Calculated properties

Q: What does PBE give for Nb2P2SeS (space group C2, No. 5) (remark: doubtful: it includes the strain energy of another functional's geometry)?
A: The alloy formation enthalpy from the Immm parent compounds NbPSe and NbPS is 14.79 meV atom⁻¹.